Simulation summary

Formula & Space group & Case & Method & Remark & Result & observed \\
\hline
MoF4(ads) on Mo5Si3(110) with Si termination & - & - & detailed balance with unit sticking on RPBE//rev-vdW-DF2 & the same calculation in rev-vdW-DF2 missed its lab check on binding energies & log10 of the thermal desorption rate constant k_des in s⁻¹ at 200 °C 6.9; log10 of the thermal desorption rate constant k_des in s⁻¹ at 300 °C 9.0; log10 of the thermal desorption rate constant k_des in s⁻¹ at 400 °C 10.4 & - \\
a-HfO2 with an OH site density of 6.7 sites/nm² & - & reaction [C2H5O]* + Ru(tmm)(CO)3 → [C2H5O]Ru(tmm)(CO)2* + CO (Ru(tmm)(CO)3 = tricarbonyl(trimethylenemethane)ruthenium) at a full inhibitor layer of ethanol (bound by EtOH + OH* → C2H5O* + H2O; 5.9 per nm²), less one molecule per cell,, cell footprint 1.19 nm² & r2SCAN+rVV10 & not checked against measurements; a higher saddle may lie on the way; from a constrained structure, not a true saddle; one patch of a glass that a learned potential made; the constraint may raise the top & ΔE_TS (vs. separated reactants) 2.61 eV; barrier height measured from the adsorbed state 3.28 eV & - \\
bixbyite In2O3 & Ia-3 & F on O's site next to N on O's site, charge 0, C1 symmetry, atom: the defect's F, with 4 In and 2 O as neighbours & r2SCAN meta-GGA & - & on-site force constant along the stiffest axis (all other atoms fixed) 9.71 eV/Å²; middle eigenvalue of the on-site force-constant matrix with all other atoms held fixed 4.91 eV/Å²; on-site force constant along the softest direction (all other atoms fixed) 3.67 eV/Å² & - \\
the reaction Ta(CH3)* → Ta* + CH3* on Al-terminated Al3Ta(110) & - & - & harmonic transition-state theory on RPBE//rev-vdW-DF2 & - & log10(k_f/s⁻¹) at 200 °C 2.2; log10(k_f/s⁻¹) at 300 °C 4.0; log10(k_f/s⁻¹) at 400 °C 5.2; log10(k_rev/s⁻¹) at 300 °C, per site at unit coverages 7.5 & - \\
gaseous Mo(NMe2)3 & - & name: tris(dimethylamido)molybdenum & PBE0-D3(BJ)//ωB97X-D3(BJ) & not checked against measurements & vertical IP 7.10 eV; vertical electron affinity 0.04 eV; EA_ad 0.13 eV; VDE (anion) 0.12 eV & - \\
IGZO & P2/m, no. 10 & N-vacancy pair (N_O–Va_O), cation-ordered cell, minimum-energy defect configuration for every charge state & DD-r2SCAN & not checked against measurements & trace of the relaxation volume tensor for q = -1, E_F at the VBM -3.7 Å3; relaxation volume in charge state -1 with the Fermi level at the conduction band minimum -7.4 Å3; dE_f/dε_∥ ((001) biaxial strain, tension positive, charge state -1, E_F = E_VBM) 59 meV/%; slope of defect formation energy vs. tensile strain, uniaxial stress along [100], charge -1, Fermi level at the valence band edge 33 meV/% & - \\
TiN(001)–monoclinic HfO2(010)–TiN(001) sandwich structure & - & O atom (bonded to 1 Ti at 1.79 Å and 1 Hf at 1.99 Å with an angle of 148°; bonded to the added Ti; 4.2 Å into the monoclinic HfO2(010) from the electrode's outer plane) at Ti on Hf's site (3.3 Å into the monoclinic HfO2(010) from the electrode's outer plane) in a stack & LAK ΔSCF on r2SCAN geometries & atoms' shifts narrowly missed their lab check; one small model of the interface; the stack has a lower, rebuilt form; includes a wider rearrangement of the stack & O 1s core-level shift relative to the same atom in the defect-free structure 0.12 eV & - \\
bare Mo(110) & - & C atom (bonded to H and 2 C, and to 2 Mo of the surface) of intact adsorbed PhSH, coverage 0.89 per nm² & RPBE ΔSCF on r2SCAN+rVV10 geometries & not checked against measurements; at best metastable, as a reacted form is lower & core-level C 1s binding-energy shift (relative to C bonded to H and 2 C in gaseous PhSH, 1.39 and 1.40 Å from its heavy neighbours, after adding the adsorbate-free surface's work function) -1.06 eV & - \\
one Hf atom on free-standing monolayer h-BN with a six-atom hole (one ring) whose 6 rim atoms each carry one H & - & - & r2SCAN+rVV10 & this method missed its lab check; a lower state that displaces an atom of the sheet isn't counted & E_ads at the most favorable site, referenced to the isolated atom, positive for binding 1.22 eV; formation energy at the most stable site, referenced to bulk Hf 5.47 eV; energy at the most stable site relative to an adatom on the pristine sheet -0.35 eV & - \\
selenium–platinum neutral-atom pair in isolation & - & lowest-energy electronic state found & scalar-relativistic r2SCAN & - & ε_HOMO(R = 0.35 Å) -4.07 eV; ε_HOMO(R = 0.4 Å) -4.94 eV; ε_HOMO(R = 0.45 Å) -5.75 eV; ε_HOMO(R = 0.5 Å) -5.62 eV; ε_HOMO(R = 0.6 Å) -5.56 eV; ε_HOMO(R = 0.7 Å) -5.73 eV & - \\
CH2(ads) on Mo3Si(110) with Si termination & - & - & rev-vdW-DF2 & - & net QTAIM charge on the adsorbate -0.96 e; ΔΦ (after minus before adsorption) at one adsorbate per 1.35 nm² 0.02 eV; highest harmonic vibrational frequency of the adsorbate 3041 1/cm & - \\
isolated system of two neutral silicon atoms & - & state: lowest found, energy reference: free atoms & scalar-relativistic PBE0 & not checked against measurements & V(r = 0.9 Å) 75.97 eV; V(r = 1 Å) 51.22 eV; V(r = 1.1 Å) 34.81 eV; V(r = 1.2 Å) 23.29 eV; V(r = 1.3 Å) 14.94 eV; V(r = 1.4 Å) 8.909 eV & - \\
(0001)-oriented wurtzite-type GaN between Zr(0001) electrodes at zero bias & - & 8 cation planes thick, hcp Zr strained to fit the film, single domain & r2SCAN+rVV10 & not checked against measurements; an electrode reconstructed; an interface reacted & E_z in the film (+z along the out-of-plane polarization) 7.3 MV/cm & - \\
polar o-ZrO2 with 3.12% of the cations replaced by Mg and 1.56% of the O sites left vacant as compensation & - & Zr31MgO63 SQS (one configuration), (001) film strained biaxially by 0%, collective polarization reversal with role reversal of polar and spacer layers & DFT (PBEsol) & the same calculation in r2SCAN+rVV10 missed its lab check; real films switch at far lower fields & ideal coercive field from the steepest point of the switching energy profile, forward 8.3 MV/cm; intrinsic coercive field for backward switching, from the steepest slope of the energy path 6.4 MV/cm & - \\
gas-phase reaction Cu(OiPr) → Cu + OiPr & - & - & ωB97M(2)//PBE0-D3(BJ) & not checked against measurements & bond dissociation enthalpy at 298 K 270.1 kJ mol⁻¹ & - \\
bare Si0.5Ge0.5(100) slab whose surface dimers are buckled with p(2×2) periodicity & - & PH3 adsorbed, cell footprint 1.22 nm² & transition-state theory on optB88-vdW//r2SCAN+rVV10 & not checked against measurements; one random arrangement of the alloy & E_a(molecular desorption, 250 °C) in the Arrhenius rate law 0.95 eV; log10 of the rate constant for non-dissociative desorption in s⁻¹ at 150 °C 4.4; log10 of the rate constant for non-dissociative desorption in s⁻¹ at 250 °C 6.6; log10 of the rate constant for non-dissociative desorption in s⁻¹ at 350 °C 8.0; log10 of the rate constant for non-dissociative desorption in s⁻¹ at 450 °C 9.0 & - \\
iridium (111) surface, bare before adsorption, with 3.9 × 10¹⁴ N atoms/cm² adsorbed & - & reaction NH3(g) → N(surface) + 3/2 H2(g), simulation cell with a 0.76 nm² cross-section parallel to the surface & rev-vdW-DF2//r2SCAN+rVV10 & r2SCAN+rVV10 missed its lab check & avg. reaction energy, zero to current coverage 0.68 eV & - \\
gaseous VO(OiPr) & - & name: isopropoxooxovanadium & ωB97X-D3(BJ) & - & ZPE 2.756 eV & - \\
amorphous In-Zn oxide (In:Zn = 1:2) & - & O atom (bonded to 3 In; to 3 In and 1 Zn without the defect; 3.13 Å from the defect) at interstitial H (charge +1; as a hydroxyl; nearest metals Zn at 2.4 Å, Zn at 2.6 Å, Zn at 2.6 Å, In at 2.7 Å and Zn at 2.8 Å) & LAK on r2SCAN geometries & such values missed their lab check; a learned potential made the glass & ¹⁷O NMR quadrupolar coupling parameter C_Q 3.33 MHz & - \\
diamond cubic silicon & - & substitutional Te impurity, total magnetic moment 0 μB for q = +2 and 1 μB for q = +1 & HISS & this method missed its lab check & (2+/+) level relative to the valence band maximum 1.01 eV; (2+/+) level's depth below the conduction band minimum 0.41 eV & Si (Fd-3m): defect level above the valence band 0.73 eV (for Te, double donor, Te+/Te2+ (A-center), optical threshold, approximate, photo-ESR), defect level below the conduction band 199 meV (for Te, double donor, first donor level (0/+)) \\
the reaction Ni(CH2CHCH2)(Cp)* → Ni(CH2CHCH2)* + (Cp)* on Al/Ni-terminated NiAl(110) & - & - & rev-vdW-DF2 & this method puts whole depositions too far uphill & ΔE of reaction with adsorbates at infinite separation -0.82 eV & - \\
reactant complex of the gas-phase ligand exchange Rh(C2H4)2(acac) + BH3 → RhH(C2H4)2 + BH2OC(CH3)(CHC(CH3)(O)) & - & singlet; acac: acetylacetonate & r2SCAN-D4//ωB97X-D3(BJ) & not checked against measurements & ΔH_298 with respect to the isolated reactants -74.8 kJ mol⁻¹ & - \\
Cu(dmap)2 adsorbed on Al-terminated θ-CuAl2(001) & - & dmap: 1-dimethylamino-2-propoxide & RPBE//rev-vdW-DF2 & the same calculation in rev-vdW-DF2 missed its lab check & adsorption energy ΔE_ads (exothermic negative) -2.69 eV; formation energy relative to Cu(s), CH4(g), H2O(g), NH3(g) and H2(g) 10.41 eV & - \\
α-alumina & - & Se at the O position, total spin moment of 1 μB in the +3 charge state and 0 μB in the +2 charge state, with a metastable structure in the +3 charge state & HSE06 hybrid DFT & one charge is never the lowest (negative U); such energies were too low in their lab check & vertical luminescence energy for conduction-band electron capture, initial defect charge +3 5.39 eV; vertical photoionization energy for hole emission from charge state +3 2.72 eV & - \\
α-cristobalite SiO2(101) with 4.9 single Si-OH groups per nm² & - & reaction O-Sn(NMe2)3* + NH3 → O-Sn(NH2)(NMe2)2* + HNMe2 (co-reactant's ligand exchange; following O-H* + Sn(NMe2)4 → O-Sn(NMe2)3* + HNMe2; the grafted Sn is bonded to one O of the surface), cell cross-section 1.63 nm² parallel to the surface & RPBE//r2SCAN+rVV10 & not checked against measurements & E_ads before reaction (negative = bound) -0.35 eV; energy of the separated products relative to the separated reactants -0.29 eV; reaction energy at the most stable site found, from separated reactants to separated products -0.33 eV; product-complex energy relative to the separated reactants (products adsorbed, not yet desorbed) -0.04 eV; desorption energy of the gaseous product -0.25 eV & - \\
non-crystalline In–Ga–Zn oxide with [In]:[Ga]:[Zn] = 2:2:1 & - & O atom (neighbours Zn at 1.95 Å (which has 4 O), Ga at 1.97 Å (6 O), Zn at 2.03 Å (4 O), In at 2.24 Å (6 O); 2.54 Å from the defect) at interstitial H (charge 0; as H on metal; nearest metals Zn at 2.0 Å, Zn at 2.1 Å, Ga at 2.8 Å, Zn at 2.9 Å and Ga at 3.0 Å) & r2SCAN meta-GGA & a learned potential made the glass; this form is never the stable one in HSE06 & integrated s spin density within the atom's PAW sphere 0.004 electrons; n_p↑ − n_p↓ within the atomic PAW sphere 0.052 electrons & - \\
wurtzite aluminum nitride & P63mc, no. 186 & Ga-H pair (Ga_Al–H_i), charge +1, atom: Al with 4 N at 1.83 to 2.09 Å and 3 Al at 2.58 to 2.59 Å, 2.0 Å from the defect & r2SCAN ΔSCF & such values missed their lab check, which had only other elements & Al 2p binding energy shift with respect to the pristine bulk 0.91 eV; Al 2p initial-state CLS vs. defect-free bulk 0.95 eV; screening contribution to the Al 2p binding-energy shift with respect to the pristine crystal -0.04 eV & - \\
non-crystalline In–Ga–Zn oxide with [In]:[Ga]:[Zn] = 1:2:1 & - & O atom (bonded to 1 In, 1 Ga and 1 Zn; 3.87 Å from the defect) at an O vacancy holding one H (charge -1; as H on metal; the missing O was bonded to 3 Ga; nearest metals Ga at 1.4 Å, Zn at 2.0 Å, Ga at 2.3 Å, Zn at 3.0 Å and Ga at 3.2 Å) & r2SCAN meta-GGA & such values missed their lab check; a learned potential made the glass; metals trap two of the electrons, and in HSE06 such forms are almost never as stable as charge +1 & ¹⁷O NMR quadrupolar coupling parameter C_Q 6.03 MHz; quadrupole asymmetry parameter η 0.04 & - \\
polar o-Hf0.5Zr0.5O2 with 3.12% of the cations replaced by Mg and 1.56% of the O sites left vacant as compensation & - & uniform switching through the tetragonal structure, (001) film, ε_biax = -3%, one quasirandom Zr16Hf15MgO63 cell & r2SCAN+rVV10 & - & saddle-point volume per cation site 32.08 Å3; calculated band-gap energy (at the transition state) 4.42 eV & - \\
Ti(CH2)(CH3) adsorbed on Si-terminated C54-TiSi2(111) & - & - & optB88-vdW//rev-vdW-DF2 & the same calculation in rev-vdW-DF2 missed its lab check & formation energy with Ti(s), CH4(g) and H2(g) as reference states 0.78 eV & - \\
gaseous TaI2 & - & - & r2SCAN-D4//PBE0-D3(BJ) & a ground state's spin is unsure & energy of the broken-symmetry doublet relative to the quartet 20.5 kJ mol⁻¹ & - \\
Rh(111) (clean surface) & - & Cl atom (in Cl4Mo; bonded to Mo, and to Rh of the surface; one of 2 alike) of the adsorbed product of the step MoCl5 → MoCl4* + Cl*, at a coverage of 1.01/nm² & r2SCAN on r2SCAN+rVV10 geometries & the product may have lower forms & ground-state q_Bader(Cl) -0.49 e; q_Bader(Cl) with the core hole (hole charge included) -0.01 e; number of electrons gained by the adsorbate on core-hole formation from Bader analysis, which overestimates the charge transfer 0.74 & - \\